r2SCAN+rVV10 run on Hg3Li5 (R-3m) finished: energy of formation = -0.34 eV/atom